Computed values

baddeleyite-type HfO₂, complex of an oxygen vacancy defect and a substitutional indium impurity at the hafnium site (VO–InHf), charge +2, spin 1/2, on the O site with 3 Hf at a mean 2.08 Å, about C1 symmetry, nucleus: Hf with 7 O at 2.04 to 2.27 Å, 2.27 Å from the atom with the most spin | HSE (remark: the isotropic part lacks core polarization) | ¹⁷⁷Hf HFC principal value Aii (lowest in magnitude): -16.1 MHz | hafnium-177 hyperfine interaction tensor eigenvalue with the middle absolute value: -16.8 MHz | largest-magnitude principal value of the ¹⁷⁷Hf hyperfine tensor: -18.6 MHz
HfZrO4 (space group Pc), vacancy of Hf, polar orthorhombic phase, Hf and Zr in alternate (001) planes, charge -3, spin 1/2, about C1 symmetry, nucleus: Hf with 7 O at 2.04 to 2.26 Å, 3.21 Å from the atom with the most spin | HSE (remark: this charge is never the stable one; the isotropic part lacks core polarization) | ¹⁷⁷Hf HFC principal value Aii (lowest in magnitude): -2.67 MHz | hafnium-177 hyperfine interaction tensor eigenvalue with the middle absolute value: -2.76 MHz | largest-magnitude principal value of the ¹⁷⁷Hf hyperfine tensor: -3.09 MHz